Task: estimate the GGA-PBEsol result for trigonal LuInGa2N4 in P3m1.
Answer: θD from the mean sound velocity 383.9 K

Q: What does r²SCAN+D3(BJ) give for PdAgC4N4 in Cmcm?
A: The cell volume per atom is 17.5 Å3/atom.

Q: What does r²SCAN give for orthorhombic Rb2LiBi in Cmcm?
A: The lowest optical phonon frequency at Γ (imaginary shown as negative) is 39.44 1/cm.

Q: What does r²SCAN+SOC give for orthorhombic LaPtNi in Imma?
A: The N(E) within ~0.2 eV of EF is 0.490 states/eV per atom.

Task: estimate the DFT-LDA result for orthorhombic SrSnO3 in Imma (+6.75% shear strain between [001] and [100]).
Answer: strain energy per atom 8.172 meV atom⁻¹ and shear stress 3.341 GPa

Q: What does r²SCAN give for orthorhombic PtGeS in Pca2_1?
A: The theoretical density is 9.695 g/cm^3, the mean NN distance is 2.370 Å, the unit-cell edge length a is 5.896 Å, the lattice parameter b is 5.936 Å, the lattice parameter c is 5.868 Å and the mean distance d_avg of the 4 nearest atoms from the Ge site is 2.426 Å.

Task: estimate the AM05 result for YSbO4 in I41/a (remark: doubtful: it includes the strain energy of another functional's geometry).
Answer: E_f -2.26 eV per atom

Task: estimate the optB88-vdW result for cubic Na2Rh in Fm-3m.
Answer: E_f 0.70 eV per atom

Task: estimate the r²SCAN result for orthorhombic ordered Mg0.4Cd0.6S0.8Se0.2 in Imm2 (+1.5% biaxial strain in the (001) plane).
Answer: lowest optical phonon frequency at Γ (imaginary shown as negative) 42.67 1/cm, mean electronic dielectric constant ε∞ 4.848 and long-wavelength refractive index n∞ averaged over polarisation directions 2.202

Task: estimate the r²SCAN result for TiNb2Sn in Ama2.
Answer: cell volume per atom 18.4 Å3/atom

Task: estimate the r²SCAN result for monoclinic Zr4Mo in C2/m (on the lattice of Ta4Mo).
Answer: mean NN distance 2.713 Å and mean distance d_avg of the 14 nearest atoms from the Zr site 3.034 Å

Task: estimate the HSE result for trigonal In3AlN3P in P3m1.
Answer: lowest optical phonon frequency at Γ (imaginary shown as negative) 60.35 1/cm

Task: estimate the G0W0+BSE result for BeZn2CdS4 in P-42m.
Answer: refractive index at 589 nm including excitonic effects 2.480

Q: What does GGA-PBEsol give for tetragonal TaW2Ru2 in I4/mmm (remark: without LO-TO splitting)?
A: The highest Γ-point phonon frequency is 209 1/cm.

Q: What does PET-OMAD-S (machine-learned potential) give for Mg2Zn4S3Te3 in P3m1?
A: The VRH shear modulus G is 20.33 GPa, the VRH Young's modulus is 54.01 GPa, the c11 is 81.90 GPa, the c12 is 39.16 GPa, the c13 is 32.81 GPa and the c33 is 99.80 GPa.

Q: What does PET-OMat-S (machine-learned potential) give for In5Al2Sb7 in R3m?
A: The cell volume per atom is 34.6 Å3/atom.